Calculated properties

r2SCAN meta-GGA gives a Zn atom (bonded to 3 O; to 4 O without the defect; 2.68 Å from the defect) at an O vacancy holding one H (charge -1; as H on metal; the missing O was bonded to 1 Ga and 3 Zn; nearest metals Zn at 1.9 Å, Zn at 2.0 Å, Ga at 2.1 Å, Zn at 2.7 Å and Ga at 2.8 Å) in In-Ga-Zn oxide (amorphous, 1:3:6 metal atomic ratio) (remark: not checked against measurements; a learned potential made the glass; metals trap two of the electrons, and in HSE06 such forms are almost never as stable as charge +1; without the cell's charged background, about 0.2 eV higher per unit of positive charge; with the core hole its sign may differ) an initial-state Zn 1s binding energy relative to the average for zinc in the defect-free film of 0.79 eV and an initial-state ΔBE(Zn 1s) vs. the same atom without the defect of 0.76 eV.
r2SCAN with HSE06 band edges + a polaron self-interaction correction gives Ba on Zn's site in Zn2SnO4 (P4122) (on the 4c site with 4 O neighbours at a mean 1.99 Å, in the growth that favours it most, with chemical potentials relative to the elements of -5.59 eV for Ba and -2.18 eV for Zn) (remark: not converged with the cell's size; not checked against measurements) a defect formation energy at the valence band maximum (q = +1) of 1.42 eV.
HSE06 hybrid DFT gives the Ca-vacancy pair (Ca_{Al}–V_{N}) in AlN (charge -1, spin 1/2, about C1 symmetry, nucleus: N with 4 Al at 1.88 Å, 1.88 Å from the atom with the most spin) an isotropic hyperfine parameter A_iso of ¹⁴N of 16.2 MHz, a nitrogen-14 anisotropic hyperfine parameter (A∥ − a)/2 of 1.70 MHz, a ¹⁴N nuclear quadrupole coupling constant of -0.15 MHz, a η_EFG of 0.40, a spin density integrated over the atom's Voronoi cell of 0.037 electrons and an atomic s spin population ρ_s (PAW sphere) of 0.005 electrons.
r2SCAN on r2SCAN+rVV10 geometries gives a surface W atom (bonded to H, O and 10 W; 1.1 Å below the adsorbate-free surface's top heavy atom) beside the adsorbed product of the step N2H4 → NHNH2* + H* (N2H4 dissociates at a bond to H) on W(110)-(2×1) with 0.5 ML of O in threefold hollow sites (adsorbate coverage of 0.88 per nm²) (remark: the product may have lower forms) a net Bader charge of the tungsten atom in the ground state of 0.56 e and a W Bader charge (core-hole state, incl. hole charge) of 0.01 e.
DD-PBE0 on HSE06 geometries predicts that the As-Cl pair (As_{Si}–Cl_{C}) in 4H-SiC (4H polytype, charge +1, spin 1/2, on the hexagonal site of C and the hexagonal site of Si, about Cs symmetry, nucleus: Si with 3 C at 1.83 Å and 1 Cl at 2.45 Å, with the most spin) has a spin density integrated over the atom's Voronoi cell of 0.284 electrons.
r2SCAN-D4//ωB97X-D3(BJ) gives the gas-phase addition WO2Cl2 + SiH3N(CH3)2 → WO(N(CH3)2)(SiH3O)Cl2 (remark: not checked against measurements) an enthalpy of reaction at 298 K of -111.2 kJ/mol.
r2SCAN-D4/SMD//B3LYP-D4 predicts that Si–O bond cleavage in SiF3-OSi(OH)3 (SiO2 cluster model) by HO2⁻ in aqueous solution with the anion's O–O bond left intact (3 additional explicit water molecules, 1 M etchant, associative mechanism) (remark: this method missed its lab check) has an overall free-energy barrier ΔG‡ (25 °C, largest climb from the reactants or any earlier minimum) of 41.6 kJ/mol and a lg(k/s⁻¹) per bond from Eyring theory at 25 °C and c(etchant) = 1 mol/L of 5.5.
RPBE gives Mg segregant at the O-terminated Ir(111)/SiO2(0001) coincidence interface (SiO2 as α-quartz) (interfacial solute density of one atom per 0.83 nm², 13:4 surface cells in coincidence at 13.9°, SiO2 side strained by -0.4% and -0.4%) (remark: the same calculation in r2SCAN missed its lab check; an idealized interface, with no sites tried inside the SiO2; the partner has distorted; a lower, rearranged form isn't counted; the fracture surfaces are metastable; the bare oxygen-rich face may have a lower form) a ΔW_sep per solute atom (Rice-Wang), solute on the Ir fracture surface, negative for embrittlement of 1.79 eV.